[DFT (LDA)] MgCo2Sn (#123): formation energy = -0.09 eV atom⁻¹
[DFT (r2SCAN)] Ru2Ni9As (#123): formation energy = 0.09 eV atom⁻¹
[DFT (r2SCAN)] Cs5AuO2Te (#123): formation energy = -1.20 eV atom⁻¹
[SCAN+rVV10] Na2YAsO4 (P2/m) (remark: doubtful: it includes the strain energy of another functional's geometry): formation energy = -2.24 eV atom⁻¹
[hybrid DFT (HSE06)] Rh2CoAgAl4 (R-3m): formation energy = -0.70 eV atom⁻¹
[PET-OMat-S+D3(BJ) (machine-learned potential)] TaAs2 (#12): formation energy = -0.47 eV atom⁻¹
[rVV10] VSnTeS2Se (#8): formation energy = -0.45 eV atom⁻¹
[DFT (r2SCAN)] MgS (#136): formation energy = -1.63 eV atom⁻¹ [experimental value: MgS (Fm-3m): formation enthalpy = -346 kJ/mol (298.15 K)]
[DFT (r2SCAN)] Y5Ge2O12 (#12): formation energy = -3.21 eV atom⁻¹
[r²SCAN+SOC] Y4InS3 (#139): formation energy = -1.83 eV atom⁻¹
[GAM] MoIrCo5Al (#38): formation energy = 0.08 eV atom⁻¹
[DFT (LDA)] SnNi2AuIn2 (#65) (remark: doubtful: it includes the strain energy of another functional's geometry): formation energy = -0.20 eV atom⁻¹
[PBEsol+D3(BJ)] Ga5AlAs4Sb2 (#156) (remark: doubtful: it includes the strain energy of another functional's geometry): formation energy = -0.17 eV atom⁻¹
[SevenNet-0 (machine-learned potential)] Mo2SbTe3 (#164) (remark: doubtful: it includes the strain energy of another functional's geometry): formation energy = -0.06 eV atom⁻¹
[DFT (PBEsol)] ZrPt2Ga (#131): formation energy = -0.79 eV atom⁻¹
[RPA@r²SCAN] YSi2 (#191): formation energy = -0.50 eV atom⁻¹
[DFT (LDA)] PdAuSn (#160) (remark: doubtful: it includes the strain energy of another functional's geometry): formation energy = -0.09 eV atom⁻¹
[DFT (r2SCAN)] Ga2Al4P5As (#156): formation energy = -0.65 eV atom⁻¹
[PET-MAD-S 1.6 (machine-learned potential)] MgPb2SnTe3S (#6): formation energy = -0.61 eV atom⁻¹
[SevenNet-l3i5 (machine-learned potential)] TiMo2NiSi4 (Pm): formation energy = -0.44 eV atom⁻¹
[TM] Ge3SnC4 (#6) (remark: doubtful: it includes the strain energy of another functional's geometry): formation energy = 0.81 eV atom⁻¹
[LAK] Ti3Re8Al (P3m1) (remark: doubtful: it includes the strain energy of another functional's geometry): formation energy = -0.26 eV atom⁻¹
[hybrid DFT (HSE06)] ScAgIn2 (#225) (remark: doubtful: it includes the strain energy of another functional's geometry): formation energy = -0.22 eV atom⁻¹
[hybrid DFT (HSE06)] Sr3Fe2SnSe9 (#164) (remark: doubtful: it includes the strain energy of another functional's geometry): formation energy = -0.72 eV atom⁻¹